| Crystal | Space group | Case | Functional | Remark | Result |
|---|---|---|---|---|---|
| Bi$_{8}$AuIr$_{3}$ | R$\bar{3}$, No. 148 | 193Ir Mössbauer spectroscopy | r2SCAN+rVV10 | - | quadrupole splitting (Ir) 1.06 mm/s; field gradient Vzz (Ir) 5.95 ×10²¹ V/m²; field gradient's asymmetry (Ir) 0.99 |
| Sn$_{2}$TeSe$_{6}$ | C2/m, No. 12 | Sb on the Te site | HSE06 | - | transition level above valence band (+1/0) 0.16 eV; transition level below conduction band (+1/0) 0.43 eV; transition level above valence band (0/-1) 0.31 eV; transition level below conduction band (0/-1) 0.28 eV |
| Sr$_{3}$C$_{3}$H$_{2}$ | Cmcm, No. 63 | - | r2SCAN shifted to the HSE06 gap | - | direct absorption at 589 nm 2.7 per μm |
| Nb$_{0.8}$Zr$_{0.2}$O$_{2.4}$ on monolayer WSe$_{2}$ | - | - | r2SCAN | a learned potential made the glass; this method failed its lab check | insulator density 3.976 g/cm³; insulator's optical permittivity 4.074 |
| SrCuP | P63/mmc | electrons | r2SCAN+SOC | The undoped crystal's own electrons and holes change the coefficient by 10 μV/K or more up to 10²⁰ per cm³ at 300 K, up to 10²⁰ at 600 K and up to 10²¹ at 900 K, and the second set's often at heavier doping and lower temperature too. Those values, of which some even have their sign reversed, hang on the overlap, and on giving electrons and holes the same relaxation time. r2SCAN can close a real gap. HSE06 gives these bands a gap of 0.35 eV | Seebeck coefficient at 600 K (doping 1e+19 per cm³) 9 μV/K |
| AuPd$_{2}$Ca | P4/mmm, No. 123 | 197Au Mössbauer spectroscopy | r2SCAN | - | quadrupole splitting (Au) -1.99 mm/s; field gradient Vzz (Au) -18.8 ×10²¹ V/m²; field gradient's asymmetry (Au) 0.00 |
| EuCa$_{3}$Cl$_{4}$F$_{4}$ | P4mm, No. 99 | - | r2SCAN+U | - | Curie temperature 1.3 K; mean field temperature 2.7 K; Curie Weiss temperature 2.7 K; magnon bandwidth 0.30 meV |
| GdNa$_{3}$F$_{7}$ | P1, No. 1 | - | r2SCAN | - | distance to the valence top of the other spin 0.39 eV |
| MgAg$_{2}$GeO$_{4}$ | I$\bar{4}$, No. 82 | - | r2SCAN | - | rms displacement along one axis at 298 K (Ag) 0.173 Å; rms displacement along one axis at 298 K (Mg) 0.110 Å; rms displacement along one axis at 298 K (Ge) 0.101 Å; rms displacement along one axis at 298 K (O) 0.122 Å |
| monoclinic ZrO$_{2}$ | - | defect pair of Sr on the Zr site and Cl on the O site | HSE06 | Cl_O–Sr_Zr(+1) is lower with its parts further apart; Cl_O–Sr_Zr(+2) is lower with its parts further apart | metastable transition level above valence band (+2/+1) 0.51 eV; metastable transition level below conduction band (+2/+1) 4.78 eV |
| NaFe2Br8 | P-1 | - | r2SCAN+U+rVV10 | - | net magnetic moment 0.00 μB/atom |
| AuNiI$_{4}$ | C2/m, No. 12 | - | r2SCAN+U+rVV10 | - | formation energy -0.10 eV/atom |
| HfSiSe | P4/nmm | holes | HSE06+SOC | - | Seebeck coefficient at 900 K (doping 1e+18 per cm³) -2 μV/K; Seebeck coefficient at 900 K (doping 1e+19 per cm³) -2 μV/K |
| Al$_{6}$PtY$_{2}$ | P$\bar{3}$m1, No. 164 | - | r2SCAN | - | field gradient Vzz (Pt) -1.11 ×10²¹ V/m²; field gradient's asymmetry (Pt) 0.00 |
| Sn$_{2}$Rh$_{3}$Ti$_{2}$ | R3m, No. 160 | - | r2SCAN | - | Curie temperature 133 K; mean field temperature 145 K; Curie Weiss temperature 145 K; magnon bandwidth 85 meV; spin wave stiffness 848 meV Å²; exchange stiffness 2.8 pJ/m |
| Bi12GeO20 | I23 | Pb on Bi's site, in the growth that favours it most | r2SCAN with HSE06 band edges | further charges may be stable | formation energy with Fermi level in mid gap 0.23 eV |
| IrMn$_{2}$Hf$_{3}$ | P4/mmm, No. 123 | - | r2SCAN | - | shear modulus 57.1 GPa; Young's modulus 155 GPa; universal anisotropy index 0.49 |
| Na2InCrO4 | P2/m | - | r2SCAN+SOC | - | orbital moments (spins along [0.62 0 1], Cr) -0.025 μB |
| NaMnIBr2 | P21/m | - | r2SCAN+U+rVV10 | - | net magnetic moment 0.00 μB/atom |
| Au$_{2}$V$_{2}$Nb | I4/mmm, No. 139 | - | r2SCAN | The state that began with all its spins parallel has lost its moments, and lies 141 meV per spin above this order in r2SCAN, which is far less than parallel spins do in the model. So its spins don't follow the model, and none of these values can be relied on | Curie Weiss temperature -1260 K |
| IrRu$_{5}$V$_{2}$ | Amm2, No. 38 | - | r2SCAN+SOC | - | orbital moments (spins along c, Ir) 0.009 μB; orbital moments (spins along a, Ir) 0.013 μB |
| CuRu$_{5}$V$_{4}$ | P4/mmm, No. 123 | - | r2SCAN+SOC | - | magnetic anisotropy constant -0.019 MJ/m³; magnetic anisotropy energy -0.0077 meV per magnetic atom |
| MnB$_{4}$ | Pnnm, No. 58 | - | r2SCAN+SOC | - | magnetic anisotropy constant 0.021 MJ/m³; magnetic anisotropy energy 0.0047 meV per magnetic atom |
| Bi$_{2}$O$_{6}$Se | Ccce, No. 68 | Bi vacancy defect, μ$_{i}$ fixed by the host's decomposition phases | r2SCAN with HSE06 band edges | further charges may be stable | formation energy with Fermi level at valence band top (charge +2) 1.74 eV |
| ScZrIr | Pnma | 193Ir Mössbauer spectrum | r2SCAN | - | quadrupole splitting (Ir) 3.17 mm/s; field gradient Vzz (Ir) 20.4 ×10²¹ V/m²; field gradient's asymmetry (Ir) 0.21 |
| Sc$_{2}$CaO$_{4}$ | Pnma, No. 62 | - | r2SCAN | - | hole Frohlich coupling 4.02; hole polaron binding 334 meV |
| Mg$_{2}$Ca$_{3}$Ba$_{2}$ | Cmmm, No. 65 | - | r2SCAN | - | field gradient Vzz (Ba) 3.10 ×10²¹ V/m²; field gradient's asymmetry (Ba) 0.65; quadrupole coupling size (Ba) 17.7 MHz; highest NQR line (Ba) 9.45 MHz; field gradient Vzz (Mg) 0.10 ×10²¹ V/m²; field gradient's asymmetry (Mg) 0.42 |
| HgAg$_{2}$SiSeS$_{3}$ | Cm, No. 8 | - | r2SCAN | - | rms displacement along one axis at 298 K (Ag) 0.219 Å; rms displacement along one axis at 298 K (Hg) 0.185 Å; rms displacement along one axis at 298 K (Si) 0.105 Å; rms displacement along one axis at 298 K (Se) 0.148 Å; rms displacement along one axis at 298 K (S) 0.136 Å |
| Pa$_{2}$CHTe$_{2}$ | Ibam, No. 72 | - | HSE06 | - | sizes of the largest moments within atomic spheres (Pa) 0.68 μB |
| bcc Nb(110) on top of orthorhombic FeSe$_{2}$(101) | - | - | r2SCAN+rVV10 with HSE06 band edges | this method failed a lab check: a barrier's change between two metals on one substrate | electron barrier 0.72 eV; hole barrier 0.83 eV |
| AuAgYSi$_{2}$ | I$\bar{4}$m2, No. 119 | 197Au Mössbauer spectroscopy | r2SCAN | - | quadrupole splitting (Au) -1.14 mm/s; field gradient Vzz (Au) -10.8 ×10²¹ V/m²; field gradient's asymmetry (Au) 0.00 |
| VRhPdAu | P4mm | - | r2SCAN | - | mean field temperature 249 K; Curie Weiss temperature 223 K |